Simulation summary

HSE06-D3(BJ)//r2SCAN+rVV10 predicts that the reaction [C5H9O2]* + Ru(EtCp)2 → EtCp* + [C5H9O2]Ru(EtCp) (Ru(EtCp)2 = bis(ethylcyclopentadienyl)ruthenium) at a full inhibitor layer of pivalic acid (bound by tBuCOOH + NH2* → C5H9O2* + NH3; 3.4 per nm²), less one molecule per cell, on amorphous Si3N4 surface with 4.3 NH2 nm⁻² and 4.3 NH nm⁻² (1.16 nm² surface unit cell) (remark: not checked against measurements; from a constrained structure, not a true saddle; its edge-sharing tetrahedra may be unusually reactive; one patch of a glass that a learned potential made; the slab has a lower form) has a transition-state energy relative to the separated reactants of 5.76 eV and an activation energy from the adsorbed state of 6.61 eV.
optB88-vdW//r2SCAN+rVV10 predicts that the reaction Mo(CO)6 → Mo(CO)5* + CO* at a full inhibitor layer of bis(dimethylamino)dimethylsilane (bound by SiMe2(NMe2)2 → SiC4H12N* + C2H6N*; 1.3 per nm²) on bare W(110) surface (1.48 nm² surface unit cell) (remark: not checked against measurements; other bonds change too; the inhibitors move aside, over an unknown barrier; the top may be a constrained point on the way into the layer) has a transition-state energy relative to the separated reactants of 0.04 eV and a TS energy on the inhibited surface relative to that on the uninhibited surface, each at its best site of 4.54 eV.
ωB97M-V//r2SCAN+rVV10 gives the reaction Ru(C6H6)(chd) → Ru(C6H6)* + chd (Ru(C6H6)(chd) = (benzene)(1,3-cyclohexadiene)ruthenium) at a full inhibitor layer of (dimethylamino)trimethylsilane (bound by SiMe3(NMe2) + H* → SiC3H9* + C2H7N; 2.8 per nm²) on amorphous SiO2 with 4.1 OH per 100 Å² of surface (1.45 nm² surface unit cell) (remark: not checked against measurements; a higher saddle may lie on the way; from a constrained structure, not a true saddle; one patch of a glass that a learned potential made; the constraint may raise the top; the slab has a lower form; the true top may be higher) a transition-state energy relative to the separated reactants of 3.67 eV, an activation energy from the adsorbed state of 4.44 eV and a TS energy on the inhibited surface relative to that on the uninhibited surface, each at its best site of 2.93 eV.
rev-vdW-DF2//r2SCAN+rVV10 predicts that the reaction O-H* + HfCp(NMe2)3 → O-Hf(C5H5)(NMe2)2* + HNMe2 (HfCp(NMe2)3 = (cyclopentadienyl)tris(dimethylamido)hafnium) at a full inhibitor layer of 1,3-dimethylimidazol-2-ylidene (bound by IMe + H* → C5H9N2*; 0.8 per nm²) on amorphous HfO2 with 6.7 OH per nm² (1.19 nm² cell) (remark: not checked against measurements; one patch of a glass that a learned potential made; the top may be a constrained point on the way into the layer) has a transition-state energy relative to the separated reactants of -0.71 eV and a TS energy on the inhibited surface relative to that on the uninhibited surface, each at its best site of 0.70 eV.
rev-vdW-DF2//r2SCAN+rVV10 gives the reaction AlMe2(OiPr) → AlMe(OiPr)* + Me* (AlMe2(OiPr) = isopropoxodimethylaluminium) on Cu2O(100) surface bearing 5.6 bridging OH groups per nm², representing the native oxide of copper (1.43 nm² surface unit cell) (remark: r2SCAN+rVV10 missed its lab check on barriers) a transition-state energy relative to the separated reactants of -0.37 eV.
HSE06-D3(BJ)//r2SCAN+rVV10 predicts that the reaction O-H* + SiMe2(NMe2)2 → O-SiMe2(NMe2)* + HNMe2 (with further changes of bonds; SiMe2(NMe2)2 = bis(dimethylamino)dimethylsilane) on a-WO3 surface (4.1 OH nm⁻²) representing the native oxide of tungsten (1.46 nm² surface unit cell) (remark: r2SCAN+rVV10 missed its lab check on barriers; a lower path may exist; one patch of a glass that a learned potential made; other bonds change too; the saddle may be that of another motion) has a transition-state energy relative to the separated reactants of -1.42 eV and a maximum barrier from a local minimum on the reaction path of 0.31 eV.
rev-vdW-DF2//r2SCAN+rVV10 predicts that the reaction [C4H9S]* + Mo(NMe2)4 → NMe2* + [C4H9S]Mo(NMe2)3 (Mo(NMe2)4 = tetrakis(dimethylamido)molybdenum) at a full inhibitor layer of butanethiol (bound by BuSH → C4H9S* + ½ H2; 5.9 per nm²) on bare Mo(110) surface (1.54 nm² surface unit cell) (remark: not checked against measurements; an inhibitor lifts off the surface, over an unknown barrier; from a constrained structure, not a true saddle) has a transition-state energy relative to the separated reactants of 6.84 eV and an activation energy from the adsorbed state of 7.25 eV.
optB88-vdW//r2SCAN+rVV10 gives the reaction Ru(EtCp)2 → C14H17Ru* + H* (by C-H scission; Ru(EtCp)2 = bis(ethylcyclopentadienyl)ruthenium) at a full inhibitor layer of acetylacetone (enol) (bound by Hacac → C5H7O2* + ½ H2; 2.5 per nm²), less one molecule per cell, on bare Ru(0001) surface (1.57 nm² surface unit cell) (remark: not checked against measurements) a transition-state energy relative to the separated reactants of -0.24 eV, an activation energy from the adsorbed state of 0.97 eV, a TS energy on the inhibited surface relative to that on the uninhibited surface, each at its best site of 1.43 eV and a reaction energy before product desorption, relative to the separated reactants of -0.84 eV.
PBE0-D3(BJ) on r2SCAN+rVV10 geometries gives the reaction Si-F + H2O → Si-OH + HF of one molecule with one Si-F bond in fluorosilicate glass (SiOF) with 7% F (modelled as Si36F8O68) (at one 1.58 Å bond picked for a low product, with the attacked Si bonded to 1 F and 3 O, and the leaving F to 1 Si) (remark: barely checked against measurements; the glass is a bond-switching model; probably about 0.2 eV too low, to judge by coupled cluster on molecules) a reaction barrier measured from the free molecule and the empty glass of 1.12 eV and an energy barrier relative to the most stable pre-reaction complex at the bond of 1.62 eV.
r2SCAN+rVV10 gives the etch step (*Si)2SiBr2 + Br(g) → (*Si)SiBr3 + *Si• (Br• breaking the Si-Si back bond; once the site has reacted with 1 HBr) on Si(111) whose top-layer Si atoms each carry one H (surface unit cell of 1.15 nm²) (remark: this method missed its lab check on barriers; its electronic state is in doubt; semilocal DFT tends to lower or remove radicals' barriers; the path was followed in a higher electronic state; the saddle covers only a later part of the step; without the halogen atom's spin-orbit coupling) a transition-state energy relative to the separated reactants of -0.79 eV.
rev-vdW-DF2//r2SCAN+rVV10 gives the reaction MoCl5 → MoCl4* + Cl* at a full inhibitor layer of acetic acid (bound by AcOH → C2H3O2* + ½ H2; 6.7 per nm²) on bare Cu(111) surface (1.48 nm² surface unit cell) (remark: not checked against measurements; the inhibitors move aside, over an unknown barrier) a transition-state energy relative to the separated reactants of 0.46 eV, a TS energy on the inhibited surface relative to that on the uninhibited surface, each at its best site of 2.85 eV and a reaction energy before product desorption, relative to the separated reactants of -0.72 eV.
optB88-vdW//r2SCAN+rVV10 predicts that the reaction [C11H19O2]* + Mo(CO)6 → [C11H19O2]Mo(CO)5* + CO at a full inhibitor layer of 2,2,6,6-tetramethyl-3,5-heptanedione (enol) (bound by Hthd + OH* → C11H19O2* + H2O; 1.8 per nm²) on amorphous Al2O3 with 7.2 OH per nm² (1.11 nm² cell) (remark: not checked against measurements; one patch of a glass that a learned potential made; the slab has a lower form) has a transition-state energy relative to the separated reactants of 1.34 eV, an activation energy from the adsorbed state of 1.88 eV, a reaction energy before product desorption, relative to the separated reactants of 0.72 eV and an energy of the separated products relative to the separated reactants of 0.99 eV.